Formula, Symmetry, System, Functional, Remark, Surface energy [J/m²]
trigonal copper zinc telluride (CuZnTe2), P3m1, (0001) face, DFT-PBE, -, 0.01
orthorhombic hafnium zirconium beryllium hydride (Hf2ZrBe4H), Imm2, (001) face, DFT-r2SCAN, -, 1.92
tetragonal niobium oxytrichloride(110) surface, P-421m, -, r²SCAN+rVV10, -, 0.11
4H-lead iodide(10-13) surface, P63mc, -, r²SCAN+rVV10, -, 0.27
monoclinic titanyl bromide(100) surface, C2, -, r²SCAN+rVV10, -, 0.25
tetragonal Mg4PdPt4 intermetallic, I4/mmm, (109) face, DFT-r2SCAN, -, 1.35
monoclinic zirconium telluride (Zr4Te3), C2/m, (001) face, r²SCAN+rVV10, -, 0.61
δ′-LiAl3, Pm-3m, (111) surface, r²SCAN+rVV10, -, 0.93
tetragonal cesium tetrachloropalladate(II), I4/mmm, (101) face, r²SCAN+rVV10, -, 0.15
orthorhombic BaNiGa2 intermetallic, Cmcm, "(010) face, NSP calculation", DFT-r2SCAN, -, 0.68
cubic Co4P6N12S(211) surface, I-43m, -, DFT-r2SCAN, may be polar, 1.88
rhombohedral BaCu intermetallic, R-3m, (0001) face, DFT-r2SCAN, -, 0.25
monoclinic BaSeS(001) surface, C2/m, -, r²SCAN+rVV10, -, 0.20
CsCl-type RuSi, Pm-3m, (100) surface, r²SCAN+rVV10, -, 2.24
LiPt, P-6m2, (0001) surface, DFT-r2SCAN, -, 1.24
monoclinic BaPdTl intermetallic, C2/m, (211) face, DFT-r2SCAN, -, 0.52